Calculated properties

Crystal  Space group  Method  Result
LaEuIr2B2N2  P4mm, #99  r²SCAN  main component Vzz of the EFG tensor at Ir 43.0 ×10²¹ V/m²; Ir quadrupolar asymmetry parameter ηQ 0.00
Zr3IrPd  Cmcm, #63  r²SCAN  main component Vzz of the EFG tensor at Ir -7.60 ×10²¹ V/m²; Ir quadrupolar asymmetry parameter ηQ 0.23; size of the Ir NMR quadrupolar coupling CQ 150 MHz; highest ν_NQR(Ir) 75.6 MHz
MnIrZn2  I4/mmm, #139  r²SCAN  main component Vzz of the EFG tensor at Ir 2.65 ×10²¹ V/m²; Ir quadrupolar asymmetry parameter ηQ 0.00
AuSn3  I-42m, #121  r²SCAN  main component Vzz of the EFG tensor at Au 8.49 ×10²¹ V/m²; Au quadrupolar asymmetry parameter ηQ 0.35; size of the Au NMR quadrupolar coupling CQ 112 MHz; highest ν_NQR(Au) 57.3 MHz
La6RhAu2  P21/c, #14  r²SCAN  main component Vzz of the EFG tensor at Rh 4.83 ×10²¹ V/m²; Rh quadrupolar asymmetry parameter ηQ 0.80; main component Vzz of the EFG tensor at Au 14.7 ×10²¹ V/m²; Au quadrupolar asymmetry parameter ηQ 0.92; size of the Au NMR quadrupolar coupling CQ 195 MHz; highest ν_NQR(Au) 110 MHz
Zr3IrCu2  Cmmm  r²SCAN  main component Vzz of the EFG tensor at Ir 11.5 ×10²¹ V/m²; Ir quadrupolar asymmetry parameter ηQ 0.53; size of the Ir NMR quadrupolar coupling CQ 228 MHz; highest ν_NQR(Ir) 119 MHz
MgHfIrPt  I-4m2, #119  r²SCAN  main component Vzz of the EFG tensor at Pt 7.30 ×10²¹ V/m²; Pt quadrupolar asymmetry parameter ηQ 0.00
Np2Pt2In  P4/mbm  r²SCAN  main component Vzz of the EFG tensor at Pt 25.8 ×10²¹ V/m²; Pt quadrupolar asymmetry parameter ηQ 0.45
La2AuAl7  P-4m2  r²SCAN  main component Vzz of the EFG tensor at Au -13.4 ×10²¹ V/m²; Au quadrupolar asymmetry parameter ηQ 0.00
Pt3AuBi8  R-3, #148  r2SCAN+rVV10  main component Vzz of the EFG tensor at Pt -2.74 ×10²¹ V/m²; Pt quadrupolar asymmetry parameter ηQ 0.62; main component Vzz of the EFG tensor at Au 0.79 ×10²¹ V/m²; Au quadrupolar asymmetry parameter ηQ 0.00; size of the Au NMR quadrupolar coupling CQ 10.5 MHz; highest ν_NQR(Au) 5.23 MHz
Hg3In2S6  R3, #146  r2SCAN+rVV10  main component Vzz of the EFG tensor at Hg -19.8 ×10²¹ V/m²; Hg quadrupolar asymmetry parameter ηQ 0.41; size of the Hg NMR quadrupolar coupling CQ 185 MHz; highest ν_NQR(Hg) 95.2 MHz
Y8FeAg2  C2/m  r²SCAN  main component Vzz of the EFG tensor at Fe -8.17 ×10²¹ V/m²; Fe quadrupolar asymmetry parameter ηQ 0.30; main component Vzz of the EFG tensor at Ag -9.34 ×10²¹ V/m²; Ag quadrupolar asymmetry parameter ηQ 0.42
SrPdAuGe2  I-4m2  r²SCAN  main component Vzz of the EFG tensor at Au 4.68 ×10²¹ V/m²; Au quadrupolar asymmetry parameter ηQ 0.00; size of the Au NMR quadrupolar coupling CQ 61.9 MHz; highest ν_NQR(Au) 30.9 MHz
Ba6Pd2Ga  Fmmm  r2SCAN+rVV10  main component Vzz of the EFG tensor at Ga -1.11 ×10²¹ V/m²; Ga quadrupolar asymmetry parameter ηQ 0.98
SrMg2Au  Cmcm  r²SCAN  main component Vzz of the EFG tensor at Au 17.6 ×10²¹ V/m²; Au quadrupolar asymmetry parameter ηQ 0.92; size of the Au NMR quadrupolar coupling CQ 232 MHz; highest ν_NQR(Au) 131 MHz
Y3RhIr2ZnIn2  Amm2  r²SCAN  main component Vzz of the EFG tensor at Ir 25.9 ×10²¹ V/m²; Ir quadrupolar asymmetry parameter ηQ 0.15; size of the Ir NMR quadrupolar coupling CQ 511 MHz; highest ν_NQR(Ir) 256 MHz
AuZn5  Cm, #8  r²SCAN  main component Vzz of the EFG tensor at Au 5.33 ×10²¹ V/m²; Au quadrupolar asymmetry parameter ηQ 0.39; size of the Au NMR quadrupolar coupling CQ 70.5 MHz; highest ν_NQR(Au) 36.1 MHz
La2NiPt  Amm2, #38  r²SCAN  main component Vzz of the EFG tensor at Pt 19.0 ×10²¹ V/m²; Pt quadrupolar asymmetry parameter ηQ 0.48
Pt3Cu4  R-3, #148  r²SCAN  main component Vzz of the EFG tensor at Pt 1.26 ×10²¹ V/m²; Pt quadrupolar asymmetry parameter ηQ 0.92
OsOF5  Pnma  r2SCAN+rVV10  main component Vzz of the EFG tensor at Os -3.96 ×10²¹ V/m²; Os quadrupolar asymmetry parameter ηQ 0.07; size of the Os NMR quadrupolar coupling CQ 82.3 MHz; highest ν_NQR(Os) 41.2 MHz
Sc5Co2Sn  I4/mcm, #140  r²SCAN  main component Vzz of the EFG tensor at Co 3.78 ×10²¹ V/m²; Co quadrupolar asymmetry parameter ηQ 0.62; size of the Co NMR quadrupolar coupling CQ 38.4 MHz; highest ν_NQR(Co) 7.89 MHz; main component Vzz of the EFG tensor at Sn 5.67 ×10²¹ V/m²; Sn quadrupolar asymmetry parameter ηQ 0.11
Sr2MgPt2  Immm, #71  r²SCAN  main component Vzz of the EFG tensor at Pt -28.7 ×10²¹ V/m²; Pt quadrupolar asymmetry parameter ηQ 0.36
La4PtSn8  Pmm2, #25  r²SCAN  main component Vzz of the EFG tensor at Pt -4.10 ×10²¹ V/m²; Pt quadrupolar asymmetry parameter ηQ 0.48
Rh2IrPt2  Immm, #71  r²SCAN  main component Vzz of the EFG tensor at Rh 0.24 ×10²¹ V/m²; Rh quadrupolar asymmetry parameter ηQ 0.66; main component Vzz of the EFG tensor at Ir -0.97 ×10²¹ V/m²; Ir quadrupolar asymmetry parameter ηQ 0.31; size of the Ir NMR quadrupolar coupling CQ 19.2 MHz; highest ν_NQR(Ir) 9.74 MHz
BaIrO4  P-1, #2  r²SCAN  main component Vzz of the EFG tensor at Ir -26.8 ×10²¹ V/m²; Ir quadrupolar asymmetry parameter ηQ 0.86
SrPdAuSn2  P4/nmm, #129  r²SCAN  main component Vzz of the EFG tensor at Au -4.32 ×10²¹ V/m²; Au quadrupolar asymmetry parameter ηQ 0.00; size of the Au NMR quadrupolar coupling CQ 57.1 MHz; highest ν_NQR(Au) 28.5 MHz
BaNi2Ir  R-3m, #166  r²SCAN  main component Vzz of the EFG tensor at Ni -0.48 ×10²¹ V/m²
C11H8BrHgI2N3O  C2/m, #12  r2SCAN+rVV10  main component Vzz of the EFG tensor at Hg -37.4 ×10²¹ V/m²; Hg quadrupolar asymmetry parameter ηQ 0.81; size of the Hg NMR quadrupolar coupling CQ 350 MHz; highest ν_NQR(Hg) 193 MHz; O quadrupolar asymmetry parameter ηQ 0.07
Mg4Ir2In5  P2/m, #10  r²SCAN  main component Vzz of the EFG tensor at Ir -5.09 ×10²¹ V/m²; Ir quadrupolar asymmetry parameter ηQ 0.36; size of the Ir NMR quadrupolar coupling CQ 100 MHz; highest ν_NQR(Ir) 51.3 MHz
Ba3Ag3Au  C2/m, #12  r²SCAN  main component Vzz of the EFG tensor at Au 22.8 ×10²¹ V/m²; Au quadrupolar asymmetry parameter ηQ 0.18; size of the Au NMR quadrupolar coupling CQ 301 MHz; highest ν_NQR(Au) 151 MHz
Fe3Rh2Pt  P4/mmm, #123  r²SCAN  main component Vzz of the EFG tensor at Pt 5.72 ×10²¹ V/m²; Pt quadrupolar asymmetry parameter ηQ 0.00
KHgBC3N3Cl  P21/c  r²SCAN  main component Vzz of the EFG tensor at Hg -69.4 ×10²¹ V/m²; Hg quadrupolar asymmetry parameter ηQ 0.04